α-quartz SiO2(0001) slab at a geminal hydroxyl coverage of 9.7 OH/nm², etch step (*O)Si(OH)3 + H2O(g) + H2O(g) → *OH + H2O(g) + Si(OH)4(g) (H2O breaking the last Si-O back bond, with a second H2O as the proton's relay; once the site has reacted with 1 H2O), A_cell = 1.44 nm²; r2SCAN+rVV10; zero-point energy correction to the barrier relative to the adsorbed reactant -0.04 eV; zero-point energy difference, transition state minus isolated reactants 0.18 eV; vibrational zero-point term in the energy of co-adsorption of both unreacted molecules 0.22 eV; ΔZPE of reaction (isolated reactants to isolated products) 0.01 eV
otherwise unpassivated Si(001)-(2×1), reaction SiHCl* → SiH* + Cl* (decomposition of an adsorbed fragment; the group's Cl moves to a surface Si atom that is two bonds from its site) bridging the two atoms of one dimer (Si and Si), in-plane supercell area 2.36 nm²; r2SCAN+rVV10; change in activation barrier due to zero-point energy -0.03 eV; zero-point energy correction to the reaction energy -0.01 eV
otherwise H-covered Si(110), reaction SiH2Cl2(g) → SiHCl2* + H* (dissociative adsorption) at two bonded surface atoms (bare Ge and bare Ge), 1.25 nm² cell; r2SCAN+rVV10; ZPE correction to the activation barrier, relative to the adsorbed state -0.02 eV; zero-point vibrational contribution to the energy of the activated complex, relative to the separated reactants -0.02 eV; zero-point energy correction to the adsorption energy before reaction 0.00 eV; zero-point correction to ΔE_rxn, from the separated reactants to the product 0.02 eV
H-covered Ge(110), reaction H* + H* → H2(g) (recombinative desorption) at two top atoms that surface each other across a trough (Ge-H and Ge-H), 1.36 nm² cell; r2SCAN+rVV10; change in activation barrier due to zero-point energy -0.08 eV; zero-point correction to ΔE_rxn, to the separated products -0.14 eV